DFT results

Compound, Space group, Functional, Remark, Result
PbGeP2, I-42d, r2SCAN, -, highest phonon frequency at q = 0 for the cell used in the calculation 376.1 cm⁻¹
GaScIn2N4, C2/m, r2SCAN, -, cell volume per atom 12 Å3/atom
Ag₂Ca₃Si, P4/mmm, MACE-MPA-0 (machine-learned potential), -, E_f -0.3 eV/atom
NaAuH2, R-3m, TASK, -, effective mass of electrons 0.34 mₑ
La₄Lu₂O₉, P3m1, PBEsol, -, cell volume per atom 15 Å3/atom
Ti4S5Te3, P3m1, HSE06+D3(BJ), -, cell volume per atom 21 Å3/atom
Ru₂Ti, P-6m2, PBEsol, without LO-TO splitting, ω_max(Γ) 275 cm⁻¹
AsBiSr, Cmcm, LDA, -, calculated VBM–CBM gap 0.0 eV